First-principles data

compound	system	functional	remark	result
O vacancy with 2 added H atoms near the amorphous SiO2/amorphous InGaZnO4 interface	3.3 angstroms inside the InGaZnO4 (amorphous) from interface 1	HISS	one site in one model; includes a wider rearrangement of the stack; a lower structure may be missing; the passivant doesn't stay bonded at the defect; an unsure charge correction; not checked against measurements	reaction energy for defect passivation using H2 molecules as source or sink of atoms, Fermi level at the middle of the amorphous InGaZnO4 band gap (exothermic negative) -3.49 eV
V_O + H near the interface of a-Al2O3 on a-InGaZnO4	1.6 angstroms inside the InGaZnO4 (amorphous) from interface 2	r²SCAN	one site in one model; includes a wider rearrangement of the stack; a lower structure may be missing; the passivant doesn't stay bonded at the defect; an unsure charge correction; its depth differs with its charge; not checked against measurements	reaction energy for defect passivation using H2 molecules as source or sink of atoms, Fermi level at the middle of the amorphous InGaZnO4 band gap (exothermic negative) -1.42 eV
N_O-H complex near the amorphous Al2O3/bixbyite In2O3(001) interface	located in bixbyite-type In2O3 at a distance of 2.5 Å from interface 1	HISS	one site in one model; the passivant doesn't stay bonded at the defect; its depth differs with its charge; not checked against measurements	defect passivation energy for atom exchange with H2 molecules at a mid-gap Fermi level in bixbyite-type In2O3 (negative when exothermic) -1.34 eV